compound  symmetry  functional  density ρ [g/cm^3]  average nearest-neighbour interatomic distance [Å]  unit-cell parameter a [Å]  lattice parameter c [Å]  average nearest-neighbor distance at the 12-coordinate Au site [Å]
rhombohedral AgAuAl  #160  PBE  10.58  2.689  3.039  19.54  2.931